a calculation of effective masses (r2SCAN on HSE06's structure, without spin-orbit coupling) predicts that AlSr2SbO6 (R3) has an average effective mass of holes of 3.57 m0, a m*_DOS,e of 0.45 m0, a m*_e along the lightest axis of 0.40 m0, a heaviest principal electron mass of 0.59 m0, an energy separation to the next conduction band at the CBM of 3.02 eV and a DOS effective mass m_d* for holes of 13.02 m0.

r2SCAN, averaged at 300 K gives Sr2GeP4 (I-42d) an average effective mass of holes of 1.622 m0.

r2SCAN+rVV10, averaged at 300 K predicts that barium manganese antimonide (BaMn2Sb2) (I4/mmm) has an average effective mass of holes of 0.80 m0.

r2SCAN, averaged at 300 K predicts that TlSeH (Cmc21) has an average effective mass of holes of 0.88 m0.

r2SCAN, averaged at 300 K gives magnesium gallium oxide (Mg2Ga2O5) (C2/m) an average effective mass of holes of 5.57 m0.

r2SCAN, averaged at 300 K gives BaSrO2 (Pmmn) an average effective mass of holes of 1.03 m0.

r2SCAN+rVV10, averaged at 300 K predicts that chalcopyrite-type SnZnP2 has an average effective mass of holes of 0.40 m0.

r2SCAN+rVV10, averaged at 300 K predicts that NaBiS2 (I41/amd) has an average effective mass of holes of 0.16 m0.

a calculation of effective masses (r2SCAN on HSE06's structure, without spin-orbit coupling) predicts that TaSr2O3N (Immm) has an average effective mass of holes of 0.40 m0, a m*_DOS,e of 1.03 m0, a m*_e along the lightest axis of 0.16 m0, an energy separation to the next conduction band at the CBM of 1.16 eV, a DOS effective mass m_d* for holes of 1.10 m0 and a hole effective mass in the lightest direction of 0.15 m0.

r2SCAN+rVV10, averaged at 300 K predicts that γ-CuI (F-43m) has an average effective mass of holes of 0.79 m0. In the lab, it shows a hole mass of 1.4 m_e (from emission band temperature shift, exciton-electron collision emission).

r2SCAN+rVV10, averaged at 300 K gives Rb2AgAsCl6 (Fm-3m) an average effective mass of holes of 0.39 m0.

r2SCAN, averaged at 300 K predicts that Sr2CdAs2 (Cmc21) has an average effective mass of holes of 0.47 m0.

r2SCAN+rVV10, averaged at 300 K gives lanthanum gallium iodide (LaGa2I5) (P21/m) an average effective mass of holes of 0.55 m0.

r2SCAN+D4, averaged at 300 K gives MoWSe2S2 (P-6m2) an average effective mass of holes of 0.81 m0.

r2SCAN+D4, averaged at 300 K predicts that NbSe2Cl2 (C2/m) has an average effective mass of holes of 1.92 m0.

a calculation of effective masses (r2SCAN on HSE06's structure, without spin-orbit coupling) predicts that thallium silver sulfide (TlAgS) (Pnma) has an average effective mass of holes of 0.79 m0, a m*_DOS,e of 0.61 m0, a m*_e along the lightest axis of 0.22 m0, a heaviest principal electron mass of 0.84 m0, an energy separation to the next conduction band at the CBM of 0.75 eV and a DOS effective mass m_d* for holes of 1.21 m0.